Formula & Symmetry & Theory & Remark & net spin moment [μB per atom] \\
\hline
Ti5Ge3 & P63/mcm & GGA-PBEsol & - & 0.00 \\
Ni$_{3}$Pt$_{2}$ & P-1 & r²SCAN & - & 0.65 \\
V2O3 & C2/c & r²SCAN+U+rVV10 & the magnetic order is undecided & 0.00 \\
Ag$_{4}$Ir$_{3}$O$_{32}$S$_{8}$Y & C2/m & HSE06 & - & 0.00 \\
Ba$_{24}$Cr$_{7}$O$_{48}$S & Cm & r²SCAN & - & 0.00 \\
Al$_{8}$BiCd$_{8}$Sb$_{7}$Te$_{8}$ & P1 & HSEsol & - & 0.00 \\
NbTa & Pm-3m & r²SCAN & - & 0.00 \\
AlGa$_{3}$O$_{6}$ & R-3 & r²SCAN+rVV10 & - & 0.00 \\
CaGaLa & P6$_{3}$/mmc & r²SCAN+rVV10 & - & 0.00 \\
S$_{3}$SbSc & P2$_{1}$/m & r²SCAN+rVV10 & - & 0.00 \\
AuPt & R-3m & r²SCAN & - & 0.00 \\
titanium monosulfide & P-6m2 & r²SCAN & - & 0.00 \\